{"compound": "AgBPt₂(112̄0) slab", "space_group": "R3m", "system": "film thickness 6.0 Å", "method": "r²SCAN", "surface energy [J/m²]": 1.31}
{"compound": "AsBaCdF(100) slab", "space_group": "P4/nmm", "system": "film thickness 6.6 Å", "method": "GGA-PBEsol", "mean distance to the nearest neighbour [Å]": 2.593, "distance between the film's outermost nuclei [Å]": 4.805, "shortest distance between two atoms [Å]": 2.529}
{"compound": "chalcopyrite silver thiogallate", "space_group": "I4̄2d", "system": "Bi dopant on an Ag site (Bi_Ag), 12.5% Bi substitution", "method": "r²SCAN-L", "computed widest gap near the Fermi level [eV]": 1.152, "computed gap between filled and empty levels [eV]": 0.000, "lab value": "undoped AgGaS2 (chalcopyrite, I-42d): band gap = 2.69 eV (300 K, direct)"}
{"compound": "Mg3Ag4Al", "space_group": "I4/mmm", "system": "Ca substituting for Mg (14-fold site), 1 in 15", "method": "r²SCAN", "lattice constant a [Å]": 4.637, "lattice constant c [Å]": 13.21, "mean distance from the doped site to its 14 nearest neighbours [Å]": 3.136, "change in volume per atom [%]": 2.038}
{"compound": "CTe₂Y₄", "space_group": "P1̄", "system": "B dopant on a C site (B_C), 1/5 substitution", "method": "r²SCAN", "lattice constant a [Å]": 3.935, "lattice constant b [Å]": 6.394, "lattice constant c [Å]": 8.047, "mean distance from the doped site to its 6 nearest neighbours [Å]": 2.552, "change in volume per atom [%]": 0.799}
{"compound": "Ag₂Al₂La", "space_group": "P4/nmm", "method": "r²SCAN", "computed band gap [eV]": 0.00}
{"compound": "scandium(III) selenide (Sc₂Se₃)", "space_group": "P3̄m1", "system": "freestanding sheet, N = 3 layers", "method": "SCAN+rVV10", "cleavage energy [J/m²]": 0.22}
{"compound": "CaGe₂PdRu", "space_group": "I4̄m2", "system": "Pt dopant on a Pd site (Pt_Pd), 1/5 substitution", "method": "rev-vdW-DF2", "density of states within about 0.4 eV of the Fermi level [states/eV per atom]": 0.407}